DFT results

1. trigonal Y₂Zn₃Sn (P3m1): DFT (PBEsol) room-temperature resistivity 24.2 μΩ cm
2. MnP-type RhSb: r2SCAN meta-GGA room-temperature resistivity 31.5 μΩ cm
3. Rb2Zn3GaP4 (C222): r2SCAN meta-GGA room-temperature resistivity 51.2 μΩ cm
4. rhombohedral PbTiS₂ (R3̄m): DFT (PBEsol) room-temperature resistivity 28.1 μΩ cm
5. tetragonal LuSbTe (P4/nmm): DFT (PBEsol) room-temperature resistivity 20.5 μΩ cm
6. orthorhombic SrZnSi₂ (Cmcm): DFT (PBEsol) room-temperature resistivity 31.2 μΩ cm
7. Heusler Ru₂TiAl: r2SCAN meta-GGA room-temperature resistivity 23.1 μΩ cm
8. cubic LiNiAlSi (F4̄3m): DFT (PBEsol) room-temperature resistivity 14.8 μΩ cm